Relaxed structures from a DFT study of Ga on Al's site at the Sb core of the 30° Shockley partial in AlSb (F-43m)

They can include metastable forms and reference structures, such as a clean host or a free molecule. Learned potentials proposed many of the starting structures, and made any amorphous part.

The defect in the dipole's cell (Al287GaSb288), relaxed in r2SCAN:
576
Lattice="23.3494 -21.4254 1.0394 22.1577 21.4254 -0.9375 0 0 17.4789" pbc="T T T"
Sb 13.611 10.251 -0.399
Al 16.153 11.133 -0.262
Al 31.292 11.138 -0.329
Sb 18.729 6.686 -0.211
Sb 26.308 6.669 -0.178
Al 21.259 7.565 -0.175
Al 28.824 7.554 -0.237
Sb 21.229 10.239 -0.19
Sb 28.788 10.226 -0.241
Al 23.754 11.124 -0.185
Sb 16.182 13.814 -0.234
Al 18.722 14.7 -0.156
Al 26.273 14.689 -0.179
Sb 23.87 3.106 -0.091
Al 18.8 4.014 -0.139
Al 26.384 3.997 -0.118
Sb 23.755 13.8 -0.146
Sb 18.791 17.376 -0.063
Sb 26.302 17.365 -0.097
Al 24 0.435 0.04
Al 16.573 0.459 0.048
Al 21.329 18.284 -0.036
Sb 14.118 -0.487 0.137
Al 14.139 -3.167 0.298
Al 29.269 -3.116 0.254
Sb 31.91 -7.559 0.422
Sb 34.464 -3.908 0.416
Al 11.681 -6.868 0.496
Al 34.443 -6.612 0.524
Sb 11.71 -4.236 0.506
Sb 9.133 -7.632 0.643
Al 6.649 -3.149 0.772
Al 37.025 -3.064 0.911
Sb 6.696 -0.457 0.933
Al 4.247 0.487 1.044
Sb 44.899 -0.461 1.166
Al 42.399 0.448 1.233
Sb 4.609 3.144 1.321
Sb 37.193 -0.404 1.367
Al 7.178 4.011 1.395
Sb 7.237 6.691 1.496
Al 37.577 4.08 1.617
Sb 37.618 6.742 1.656
Al 9.789 7.55 1.702
Sb 12.44 3.074 1.828
Sb 35.071 3.259 1.81
Al 32.585 7.619 1.805
Sb 32.566 10.28 1.832
Al 12.343 11.174 1.761
Sb 14.91 6.684 1.869
Sb 30.093 6.679 1.939
Sb 17.429 10.248 1.936
Sb 10.436 -0.669 1.991
Al 14.968 4.007 1.953
Al 30.158 4.003 2.005
Sb 22.525 6.672 2.018
Al 17.447 7.571 1.96
Al 25.047 7.557 2.008
Sb 25.012 10.23 1.996
Al 19.963 11.131 1.993
Al 27.53 11.114 1.952
Sb 19.978 13.808 2.032
Sb 27.52 13.786 1.988
Al 22.506 14.699 2.05
Sb 32.74 -0.452 2.12
Sb 20.075 3.116 2.069
Sb 27.652 3.108 2.07
Al 22.598 4 2.082
Sb 22.561 17.376 2.142
Al 25.085 18.282 2.116
Sb 25.301 -0.458 2.22
Al 20.237 0.447 2.245
Al 27.812 0.435 2.181
Sb 17.729 -0.448 2.293
Al 12.82 0.447 2.254
Sb 20.4 -18.296 2.396
Al 22.919 -17.389 2.359
Sb 22.99 -14.713 2.442
Al 22.989 -6.687 2.45
Sb 22.927 -4.014 2.376
Al 17.874 -3.121 2.404
Al 25.449 -3.128 2.381
Al 17.971 -13.804 2.506
Al 25.518 -13.822 2.453
Sb 17.975 -11.133 2.534
Sb 25.545 -11.145 2.483
Al 28.077 -10.259 2.531
Al 20.492 -10.247 2.485
Sb 20.469 -7.574 2.467
Sb 28.071 -7.581 2.501
Sb 15.373 -4.031 2.5
Sb 30.563 -4.01 2.481
Al 33.09 -3.075 2.532
Al 15.418 -6.705 2.551
Al 30.604 -6.687 2.582
Al 10.399 -3.282 2.62
Al 35.054 0.719 2.619
Sb 33.165 -11.178 2.69
Al 12.933 -10.286 2.675
Sb 12.918 -7.622 2.709
Sb 35.715 -7.554 2.741
Al 7.872 -6.756 2.842
Sb 7.886 -4.092 2.907
Al 38.265 -6.699 2.981
Al 8.164 0.457 3.001
Sb 38.324 -4.02 3.07
Al 40.887 -3.142 3.17
Sb 3.08 -0.46 3.238
Al 0.587 0.459 3.301
Sb 41.151 -0.472 3.399
Al 38.653 0.401 3.504
Sb 8.502 3.083 3.564
Sb 38.801 3.103 3.751
Al 11.078 3.913 3.945
Sb 11.074 6.617 3.917
Al 36.365 7.612 3.861
Al 33.867 4.179 4.006
Sb 33.827 6.819 3.997
Al 13.609 7.556 4.03
Sb 13.611 10.251 3.972
Al 31.307 11.139 4.037
Al 28.832 7.567 4.129
Sb 28.796 10.239 4.127
Al 16.151 11.139 4.11
Sb 16.173 13.822 4.141
Sb 16.255 3.115 4.179
Sb 31.425 3.107 4.177
Al 18.791 4.003 4.235
Al 26.386 3.998 4.249
Sb 18.723 6.677 4.16
Sb 26.318 6.672 4.189
Al 21.254 7.562 4.196
Sb 21.23 10.237 4.179
Al 23.756 11.126 4.185
Sb 23.766 13.804 4.222
Al 18.713 14.701 4.22
Al 26.287 14.697 4.19
Al 31.519 0.411 4.33
Sb 23.874 3.109 4.275
Sb 18.772 17.377 4.319
Sb 26.341 17.377 4.271
Al 21.308 18.282 4.339
Sb 21.535 -0.453 4.417
Sb 29.019 -0.46 4.412
Al 24.039 0.439 4.396
Al 16.407 0.451 4.446
Sb 24.164 -18.289 4.538
Al 19.144 -17.398 4.598
Al 26.701 -17.384 4.553
Sb 26.779 -14.708 4.642
Al 21.729 -13.821 4.635
Sb 24.256 -7.579 4.644
Sb 19.147 -4.017 4.586
Sb 26.729 -4.022 4.589
Al 21.658 -3.124 4.552
Al 29.255 -3.122 4.631
Sb 13.878 -0.468 4.564
Sb 19.212 -14.718 4.674
Al 29.319 -13.823 4.71
Sb 21.748 -11.144 4.667
Sb 29.358 -11.14 4.729
Al 16.718 -10.254 4.731
Al 24.273 -10.254 4.665
Sb 16.695 -7.584 4.72
Al 19.207 -6.69 4.654
Al 26.786 -6.696 4.672
Al 14.098 -3.138 4.676
Sb 14.211 -11.157 4.827
Al 31.899 -10.25 4.85
Sb 31.915 -7.556 4.791
Sb 34.483 -3.905 4.781
Al 11.624 -6.694 4.878
Al 34.45 -6.611 4.89
Sb 11.59 -3.997 4.894
Sb 9.129 -7.618 5.012
Al 6.708 -3.154 5.138
Sb 6.976 -0.472 5.242
Al 35.115 0.719 5.234
Al 37.066 -3.097 5.259
Al 4.446 0.456 5.376
Sb 44.82 -0.461 5.562
Al 42.322 0.451 5.639
Sb 37.43 -0.471 5.716
Sb 4.638 3.128 5.68
Al 7.195 4.004 5.745
Sb 7.248 6.687 5.853
Al 37.605 4.083 5.956
Sb 37.627 6.745 6.025
Sb 35.115 3.236 6.134
Al 9.794 7.551 6.065
Al 12.343 11.177 6.131
Sb 12.399 3.049 6.22
Sb 14.898 6.666 6.243
Al 32.578 7.629 6.208
Sb 32.564 10.288 6.215
Al 14.945 3.982 6.332
Al 30.147 4.008 6.342
Sb 30.087 6.684 6.308
Al 17.438 7.56 6.33
Sb 17.426 10.239 6.303
Al 27.529 11.11 6.323
Sb 20.082 3.116 6.436
Sb 27.643 3.108 6.44
Sb 22.528 6.673 6.385
Al 25.049 7.555 6.374
Sb 25.011 10.228 6.365
Al 19.961 11.125 6.361
Sb 19.981 13.802 6.397
Sb 27.515 13.78 6.364
Al 22.509 14.698 6.415
Sb 32.96 -0.391 6.473
Al 22.603 4 6.45
Sb 22.568 17.375 6.5
Al 25.091 18.287 6.472
Sb 17.759 -0.454 6.595
Sb 25.269 -0.462 6.612
Al 20.259 0.447 6.577
Al 27.769 0.435 6.583
Al 22.907 -17.388 6.733
Sb 20.383 -18.295 6.77
Sb 22.985 -14.712 6.813
Al 25.512 -13.814 6.825
Sb 20.466 -7.573 6.843
Al 22.986 -6.689 6.824
Sb 15.378 -4.037 6.843
Sb 22.922 -4.016 6.753
Sb 30.589 -3.987 6.845
Al 17.878 -3.126 6.76
Al 25.443 -3.131 6.755
Al 12.665 0.431 6.807
Al 17.977 -13.801 6.874
Sb 17.976 -11.131 6.909
Sb 25.546 -11.137 6.853
Al 28.08 -10.25 6.903
Al 20.492 -10.246 6.858
Sb 28.081 -7.571 6.87
Al 15.424 -6.71 6.906
Al 30.616 -6.67 6.949
Al 33.121 -3.041 6.89
Al 12.933 -10.29 7.012
Sb 12.922 -7.629 7.007
Sb 33.166 -11.178 7.058
Sb 35.711 -7.552 7.114
Al 7.867 -6.766 7.221
Al 10.373 -3.278 7.199
Sb 7.863 -4.106 7.314
Al 38.258 -6.694 7.362
Sb 38.305 -4.013 7.468
Sb 3.125 -0.453 7.53
Al 40.866 -3.132 7.553
Al 0.626 0.46 7.617
Al 8.002 0.488 7.558
Sb 10.37 -0.661 7.812
Sb 41.057 -0.455 7.821
Al 38.551 0.476 7.964
Sb 8.462 3.116 7.955
Sb 38.785 3.15 8.136
Al 36.361 7.618 8.228
Al 11.055 3.929 8.327
Al 33.866 4.057 8.349
Sb 11.064 6.628 8.29
Sb 13.611 10.252 8.34
Sb 33.852 6.729 8.355
Al 13.604 7.558 8.4
Al 31.292 11.14 8.41
Sb 16.276 3.115 8.546
Sb 31.39 3.135 8.535
Sb 18.729 6.686 8.529
Al 28.824 7.554 8.502
Sb 21.229 10.239 8.55
Sb 28.789 10.226 8.498
Al 16.154 11.133 8.478
Sb 16.182 13.814 8.506
Al 31.606 0.472 8.616
Sb 23.87 3.106 8.649
Al 18.8 4.013 8.601
Al 26.384 3.997 8.622
Sb 26.309 6.669 8.561
Al 21.259 7.565 8.564
Al 23.754 11.124 8.555
Sb 23.754 13.799 8.594
Al 18.722 14.7 8.584
Al 26.272 14.689 8.561
Sb 26.298 17.365 8.644
Sb 29.097 -0.45 8.746
Sb 18.791 17.376 8.677
Al 21.329 18.284 8.704
Sb 21.488 -0.452 8.799
Al 23.999 0.434 8.78
Al 16.572 0.459 8.788
Sb 24.174 -18.289 8.898
Al 26.71 -17.387 8.909
Al 21.644 -3.123 8.924
Sb 14.117 -0.487 8.877
Al 19.144 -17.392 8.977
Sb 19.211 -14.714 9.047
Sb 26.783 -14.71 9.001
Al 21.729 -13.819 9.008
Sb 21.753 -11.142 9.037
Al 24.276 -10.252 9.036
Sb 24.264 -7.576 9.013
Al 19.193 -6.687 9.026
Al 26.792 -6.689 9.04
Sb 19.13 -4.013 8.959
Sb 26.74 -4.014 8.956
Al 14.14 -3.168 9.042
Al 29.269 -3.116 8.993
Al 29.325 -13.833 9.073
Sb 29.359 -11.148 9.097
Al 16.706 -10.253 9.101
Sb 16.678 -7.58 9.094
Sb 14.189 -11.137 9.198
Al 31.898 -10.254 9.218
Sb 31.91 -7.559 9.162
Al 11.683 -6.866 9.242
Sb 34.464 -3.908 9.156
Al 34.443 -6.611 9.264
Sb 11.71 -4.235 9.255
Sb 9.134 -7.63 9.383
Al 6.643 -3.149 9.512
Al 37.025 -3.064 9.65
Sb 6.697 -0.456 9.672
Al 4.248 0.487 9.785
Sb 44.899 -0.461 9.906
Al 42.399 0.449 9.972
Sb 37.193 -0.404 10.107
Sb 4.608 3.144 10.06
Al 7.176 4.014 10.135
Sb 7.237 6.694 10.236
Al 37.578 4.08 10.356
Sb 37.618 6.742 10.395
Al 9.788 7.551 10.442
Sb 35.071 3.259 10.55
Al 32.585 7.619 10.544
Al 12.343 11.174 10.501
Sb 12.44 3.075 10.567
Sb 14.91 6.684 10.608
Sb 32.566 10.28 10.571
Sb 10.436 -0.667 10.738
Al 14.968 4.007 10.693
Al 30.158 4.002 10.744
Sb 30.093 6.679 10.679
Al 17.447 7.571 10.7
Al 25.047 7.557 10.747
Sb 17.429 10.248 10.676
Sb 25.012 10.23 10.736
Al 19.963 11.131 10.733
Al 27.53 11.114 10.692
Sb 27.52 13.786 10.727
Sb 20.075 3.116 10.809
Sb 27.652 3.107 10.81
Al 22.598 4 10.821
Sb 22.525 6.673 10.757
Sb 19.978 13.808 10.772
Al 22.506 14.699 10.79
Sb 32.74 -0.452 10.859
Al 27.812 0.435 10.921
Sb 22.56 17.376 10.882
Al 25.084 18.283 10.858
Sb 25.301 -0.458 10.959
Sb 17.73 -0.449 11.033
Al 12.821 0.449 10.995
Al 20.237 0.447 10.984
Sb 20.4 -18.296 11.135
Al 22.919 -17.389 11.098
Sb 22.927 -4.014 11.116
Al 17.874 -3.122 11.146
Al 25.449 -3.128 11.121
Sb 22.99 -14.713 11.181
Al 17.971 -13.804 11.246
Al 25.518 -13.822 11.192
Sb 25.545 -11.145 11.223
Al 20.492 -10.247 11.224
Sb 20.469 -7.574 11.206
Sb 28.071 -7.581 11.24
Al 22.989 -6.687 11.189
Sb 15.372 -4.03 11.243
Sb 30.563 -4.01 11.22
Sb 17.975 -11.134 11.273
Al 28.077 -10.259 11.271
Al 15.418 -6.705 11.291
Al 30.604 -6.687 11.322
Al 33.09 -3.076 11.272
Sb 33.165 -11.178 11.43
Al 12.933 -10.287 11.416
Al 10.398 -3.279 11.37
Al 35.054 0.719 11.359
Sb 12.919 -7.623 11.453
Sb 35.715 -7.554 11.481
Al 7.872 -6.756 11.582
Sb 7.885 -4.091 11.646
Al 38.265 -6.699 11.72
Al 8.162 0.46 11.741
Sb 38.324 -4.02 11.81
Al 40.886 -3.142 11.909
Sb 3.079 -0.46 11.977
Al 0.586 0.459 12.04
Sb 41.151 -0.472 12.138
Al 38.653 0.401 12.243
Sb 8.501 3.085 12.303
Sb 38.801 3.103 12.491
Al 36.365 7.61 12.601
Al 11.078 3.913 12.685
Al 33.867 4.179 12.745
Sb 11.074 6.617 12.657
Sb 33.827 6.818 12.736
Sb 13.611 10.25 12.712
Al 13.608 7.555 12.769
Al 16.151 11.139 12.849
Al 31.307 11.138 12.776
Sb 16.255 3.114 12.919
Sb 31.425 3.107 12.916
Sb 18.723 6.677 12.9
Sb 26.318 6.672 12.929
Al 21.254 7.562 12.935
Al 28.832 7.567 12.868
Sb 21.23 10.238 12.919
Sb 28.796 10.239 12.866
Al 23.756 11.127 12.925
Sb 16.172 13.822 12.88
Al 26.287 14.697 12.929
Sb 23.874 3.109 13.015
Al 18.791 4.003 12.975
Al 26.386 3.998 12.988
Sb 23.766 13.804 12.962
Al 18.713 14.701 12.959
Sb 26.343 17.377 13.012
Al 24.039 0.439 13.136
Al 31.519 0.411 13.069
Sb 18.771 17.377 13.059
Al 21.307 18.282 13.079
Sb 21.535 -0.453 13.157
Sb 29.019 -0.46 13.151
Al 16.407 0.451 13.186
Sb 24.164 -18.288 13.278
Al 19.144 -17.398 13.337
Al 26.7 -17.384 13.293
Sb 19.149 -4.018 13.325
Sb 26.729 -4.022 13.329
Al 21.659 -3.124 13.292
Sb 13.879 -0.468 13.304
Sb 19.212 -14.718 13.413
Sb 26.779 -14.708 13.381
Al 21.729 -13.821 13.374
Sb 21.748 -11.144 13.406
Al 24.273 -10.255 13.404
Sb 24.256 -7.579 13.383
Al 19.207 -6.69 13.393
Al 26.786 -6.696 13.411
Al 14.093 -3.138 13.419
Al 29.255 -3.122 13.37
Al 29.319 -13.823 13.451
Sb 29.358 -11.14 13.469
Al 16.718 -10.254 13.47
Sb 16.696 -7.584 13.46
Sb 31.915 -7.556 13.531
Sb 34.482 -3.905 13.52
Sb 14.213 -11.159 13.567
Al 31.899 -10.25 13.589
Al 11.622 -6.693 13.621
Al 34.45 -6.611 13.63
Sb 11.584 -3.996 13.647
Sb 9.129 -7.619 13.751
Al 6.711 -3.153 13.877
Al 37.066 -3.097 13.999
Sb 6.974 -0.471 13.98
Al 35.115 0.719 13.974
Al 4.444 0.456 14.115
Sb 44.819 -0.461 14.301
Al 42.321 0.451 14.379
Sb 4.638 3.128 14.42
Sb 37.43 -0.471 14.455
Al 7.195 4.002 14.486
Sb 7.248 6.685 14.593
Al 37.605 4.083 14.696
Sb 37.627 6.744 14.765
Al 9.794 7.55 14.805
Sb 35.115 3.236 14.874
Al 32.578 7.628 14.947
Al 12.343 11.176 14.87
Sb 12.398 3.045 14.96
Sb 14.897 6.665 14.982
Sb 30.086 6.683 15.048
Sb 17.425 10.239 15.042
Sb 32.564 10.287 14.954
Al 14.944 3.98 15.072
Al 30.147 4.008 15.082
Sb 22.528 6.673 15.125
Al 17.437 7.559 15.07
Al 25.049 7.556 15.113
Sb 25.012 10.229 15.105
Al 19.961 11.125 15.101
Al 27.53 11.111 15.063
Sb 19.981 13.802 15.136
Sb 27.516 13.782 15.103
Sb 32.96 -0.391 15.212
Sb 20.082 3.116 15.175
Sb 27.643 3.108 15.18
Al 22.603 4 15.19
Al 22.508 14.698 15.154
Sb 22.568 17.375 15.24
Al 25.091 18.287 15.211
Sb 17.761 -0.454 15.334
Al 20.26 0.448 15.316
Al 27.769 0.435 15.322
Sb 25.269 -0.462 15.351
Sb 20.383 -18.295 15.51
Al 22.906 -17.388 15.472
Sb 22.923 -4.016 15.492
Al 17.879 -3.125 15.499
Al 25.444 -3.131 15.495
Al 12.663 0.424 15.545
Sb 22.985 -14.711 15.553
Al 17.977 -13.802 15.613
Al 25.512 -13.814 15.564
Sb 17.977 -11.131 15.648
Sb 25.546 -11.137 15.592
Al 28.08 -10.25 15.643
Al 20.493 -10.246 15.597
Sb 20.466 -7.574 15.583
Sb 28.081 -7.571 15.61
Al 15.424 -6.711 15.645
Al 22.987 -6.689 15.563
Sb 15.379 -4.037 15.581
Sb 30.589 -3.987 15.584
Al 33.121 -3.041 15.629
Sb 12.923 -7.632 15.744
Al 30.616 -6.67 15.689
Sb 33.166 -11.179 15.798
Al 12.934 -10.293 15.75
Sb 35.711 -7.552 15.853
Ga 10.372 -3.286 15.943
Al 7.87 -6.765 15.96
Sb 7.871 -4.104 16.049
Al 38.258 -6.694 16.102
Sb 38.305 -4.013 16.208
Al 40.865 -3.132 16.293
Sb 3.124 -0.453 16.269
Al 8.003 0.48 16.296
Al 0.625 0.46 16.356
Sb 10.368 -0.678 16.543
Sb 41.056 -0.455 16.561
Al 38.551 0.476 16.704
Sb 8.465 3.109 16.695
Sb 38.785 3.15 16.876
Sb 11.064 6.626 17.03
Al 36.361 7.617 16.968
Al 11.056 3.927 17.067
Al 33.866 4.057 17.088
Sb 33.852 6.729 17.094
Al 13.604 7.557 17.139
Sb 16.276 3.115 17.285
Sb 31.39 3.135 17.274
Al 31.606 0.472 17.355
Sb 21.488 -0.452 17.539
Sb 29.097 -0.45 17.485
Sb 24.174 -18.289 17.638
Al 26.71 -17.387 17.648
Al 19.144 -17.392 17.716
Sb 26.783 -14.711 17.741
Al 21.729 -13.819 17.747
Sb 19.131 -4.013 17.698
Sb 26.74 -4.014 17.696
Al 21.645 -3.123 17.663
Sb 19.211 -14.714 17.787
Al 29.325 -13.834 17.812
Sb 21.753 -11.142 17.777
Sb 29.359 -11.148 17.836
Al 16.706 -10.254 17.841
Al 24.276 -10.252 17.775
Sb 16.679 -7.581 17.833
Sb 24.264 -7.576 17.753
Al 19.194 -6.687 17.765
Al 26.792 -6.689 17.779
Sb 14.189 -11.138 17.937
Al 31.898 -10.254 17.957
